Computed values

K2VBr3F (space group Immm) by PET-OMat-S (machine-learned potential) (remark: not the ground state) => volume 28.2 A^3/atom
Zr4AgAl3 (space group Pmmm) by r2SCAN => volume 19.4 A^3/atom
BaAu2GaGe (space group I-4m2), -2.25% biaxial strain in the (110) plane, other dimensions held by r2SCAN => frequency of the lowest Γ-point optical mode (negative values denote imaginary frequencies) 57.24 cm^-1
Ba2Ga3Si3In2 (space group C2) by PBEsol => ΔE_f -0.29 eV per atom
Ir3CuAl4 (space group P4/mmm) by r2SCAN => 300 K lattice-scattering resistivity in the basal plane 10.81 uOhm cm, c-axis electron-phonon resistivity at 300 K 20.67 uOhm cm, λ 0.301, electron mean free path (EMFP) at 300 K 13.03 nm
SrMgAgSn2 (space group I-4m2), +3% uniaxial strain along [001], other dimensions held by SevenNet-l3i5 (machine-learned potential) => strain energy 4.544 meV per atom, applied uniaxial stress (σ > 0 for tension) 1.714 GPa
CdO (space group R3m), -2% uniaxial strain along [0001] by PET-OMat-S+D3(BJ) (machine-learned potential) => frequency of the lowest Γ-point optical mode (negative values denote imaginary frequencies) 46.38 cm^-1
Ba2CdTeO6 (space group R-3), +1.2% biaxial strain in the (0001) plane by SevenNet-0+D3(BJ) (machine-learned potential) => volume 15.1 A^3/atom
TbAgTe2 (space group P-42_1m) by HSEsol => volume 29.0 A^3/atom
TiRu2Pt2Al3 (space group P4mm) by PBEsol => frequency of the lowest Γ-point optical mode (negative values denote imaginary frequencies) 72.27 cm^-1
W2SiP (space group P4mm) by r2SCAN => electronic density of states near the Fermi level (within about 0.2 eV) 0.263 states/eV per atom, mean magnitude of the group velocity on the Fermi surface 6.477 10⁵ m/s
Nb8Ta3W (space group C2/m) by TM => volume 17.6 A^3/atom